BTO in Amm2 by PET-OMat-S (machine-learned potential) → relative energy vs. the P4mm polymorph -3.13 meV atom⁻¹
TiZrBa$_{2}$O$_{6}$ in P4mm, started as Cm by PBE (remark: doubtful: it includes the strain energy of another functional's geometry) → relative energy vs. the P4mm polymorph -0.03 meV atom⁻¹
2H-CuInO2 in P63/mmc by PBE+U (remark: doubtful: it includes the strain energy of another functional's geometry) → relative energy vs. the P4mm polymorph -426.2 meV atom⁻¹
cubic PbTiO3 in Pm-3m, started as Pm-3m by LDA (remark: doubtful: it includes the strain energy of another functional's geometry) → relative energy vs. the P4mm polymorph 11.52 meV atom⁻¹
orthorhombic perovskite potassium niobium oxide, started as Amm2 by r2SCAN (remark: doubtful: it includes the strain energy of another functional's geometry) → relative energy vs. the P4mm polymorph -1.60 meV atom⁻¹
FeNi in R-3m by MACE-MPA-0 (machine-learned potential) → relative energy vs. the P4mm polymorph 49.83 meV atom⁻¹
CaPbNb2O6 in Amm2 by LDA (remark: doubtful: it includes the strain energy of another functional's geometry) → relative energy vs. the P4mm polymorph -22.74 meV atom⁻¹
cubic perovskite calcium titanium oxide by PBEsol → relative energy vs. the P4mm polymorph 14.76 meV atom⁻¹